* tetragonal LiGaS2(110) surface (I-42d), 8.0 Å slab: PBE electron affinity (EA) 3.60 eV
* GeSb2Te4, nanosheet: PBEsol theoretical bandgap 0.82 eV